First-principles data

Ru(CH2CHCHCH2)(CO)3* → Ru(CH2CHCHCH)(CO)3* + H* on Ru(0001) precovered with 1.9 CH2CHCHCH2/nm², surface cell area 1.59 nm²
functional: r2SCAN+rVV10//rev-vdW-DF2
remark: the same calculation in rev-vdW-DF2 missed its lab check on clean surfaces' barriers; a ligand is bound by another atom than usual
reaction barrier measured from the adsorbed reactant: 0.29 eV

reaction Rh(acac)(cod)* → Rh(CH3C(O)CHC(CH2)O)(cod)* + H* on Rh(211) precovered with 11.2 B per nm², 1.78 nm² cell, acac: acetylacetonate, cod: 1,5-cyclooctadiene
functional: RPBE//rev-vdW-DF2
remark: the surface itself rearranges; the reactant is unbound in this method, so this means little
reaction barrier measured from the adsorbed reactant: 0.63 eV